Computed values

Formula; Space group; Functional; Total energy with respect to the Fmmm structure [meV atom⁻¹]
Zr2CN; Pmmn; DFT-LDA; 1.24